Computed values

An ultrathin sheet of MnBi2Te4 (manganese bismuth telluride) (+3% biaxial strain in its plane) was studied in SCAN, where its E_vac − E_CBM equals 4.60 eV.
Within PBE0@PBE, an ultrathin sheet of HfNBr is found to have an E_vac − E_CBM of 3.14 eV.
A sheet of MoS2 (on the lattice of MoSe2) was studied in DFT (PBE), where its E_vac − E_CBM equals 4.93 eV.
Within hybrid DFT (HSE06), an ultrathin sheet of CuBr (copper bromide) is found to have an E_vac − E_CBM of 3.11 eV.
Within HSE06@PBE, an ultrathin sheet of InSbSeTe2 (+1.5% biaxial strain in its plane) (remark: doubtful) is found to have an E_vac − E_CBM of 4.86 eV.
Within DFT (r2SCAN), a sheet of NiPO3 (on the lattice of TiPO3) is found to have an E_vac − E_CBM of 5.46 eV.
A sheet of MnTiCl6 (-1.2% biaxial strain in its plane) was studied in PBE+D2, where its E_vac − E_CBM equals 5.55 eV.
An ultrathin sheet of TiSSe (on the lattice of SnSSe) was studied in DFT (PBE), where its E_vac − E_CBM equals 5.45 eV.
Within DFT (r2SCAN), a sheet of TiS2 (on the lattice of TiSe2) is found to have an E_vac − E_CBM of 5.74 eV.
An ultrathin sheet of ZrS2 (zirconium sulfide) was studied in PBE0@PBE, where its E_vac − E_CBM equals 4.48 eV.
An ultrathin sheet of In2PBr was studied in HSE06@PBE, where its E_vac − E_CBM equals 5.20 eV.
An ultrathin sheet of ScBiSe2Te was studied in DFT (PBEsol), where its E_vac − E_CBM equals 5.13 eV.
A sheet of GeSb2Te4 was studied in rev-vdW-DF2 (remark: doubtful), where its E_vac − E_CBM equals 4.47 eV.
Within DFT (PBEsol), an ultrathin sheet of SnI2 (tin iodide) (on the lattice of PbI2) is found to have an E_vac − E_CBM of 4.04 eV.
An ultrathin sheet of BiSbTe3 was studied in hybrid DFT (HSE06) (remark: doubtful), where its E_vac − E_CBM equals 4.42 eV.
A sheet of Ge2SSe was studied in DFT (LDA), where its E_vac − E_CBM equals 3.49 eV.
Within DFT (LDA), an ultrathin sheet of MgGe2O3 is found to have an E_vac − E_CBM of 2.46 eV.
Within SCAN, an ultrathin sheet of MoTe2 (molybdenum telluride) is found to have an E_vac − E_CBM of 3.74 eV.
Within PW91+SOC, an ultrathin sheet of YLaGeI2 (remark: doubtful) is found to have an E_vac − E_CBM of 4.52 eV.
An ultrathin sheet of HfS2 (hafnium sulfide) was studied in MS2, where its E_vac − E_CBM equals 5.13 eV.
A sheet of Pt3SSe5 (on the lattice of Sn3SSe5) was studied in hybrid DFT (HSE06) (remark: doubtful), where its E_vac − E_CBM equals 4.57 eV.
Within DFT (LDA), an ultrathin sheet of TiZrP2Cl2 (remark: doubtful) is found to have an E_vac − E_CBM of 4.93 eV.
An ultrathin sheet of Mo3WSSe7 (+1% biaxial strain in its plane) was studied in DFT (PBE) (remark: doubtful), where its E_vac − E_CBM equals 4.08 eV.
An ultrathin sheet of BiSbSe3 was studied in WC (remark: doubtful), where its E_vac − E_CBM equals 5.31 eV.